DFT results

r2SCAN-D4//ωB97X-D3(BJ) run on gas-phase dissociative ionization e⁻ + Si(O)Me2 → Si(O)Me⁺ + CH3 + 2 e⁻ (remark: not checked against measurements) finished: Eth (thermochemical, 0 K) = 11.61 eV
PBE0-D3(BJ)//ωB97X-D3(BJ) run on electron-induced heterolytic dissociation AlCl(NH3) → AlCl⁻ + NH3⁺ in the gas phase (remark: not checked against measurements) finished: Eth (thermochemical, 0 K) = 10.25 eV
ωB97M-V//ωB97X-D3(BJ) run on gas-phase dissociative electron attachment e⁻ + SnMe3(SiH3) → SnMe2(SiH3) + CH3⁻ (remark: not checked against measurements) finished: Eth (thermochemical, 0 K) = 2.85 eV
CCSD(T)//ωB97X-D3(BJ) run on electron-induced heterolytic dissociation Ru(CO)2(PH3) → Ru(CO)(PH3)⁻ + CO⁺ in the gas phase (remark: not checked against measurements) finished: Eth (thermochemical, 0 K) = 14.83 eV